[PBEsol] PtPd2 in Cmcm (remark: without LO-TO splitting): highest optical phonon frequency at Γ = 223 cm-1
[PBEsol] K5NCl2 in R-3m (remark: without LO-TO splitting): highest optical phonon frequency at Γ = 289 cm-1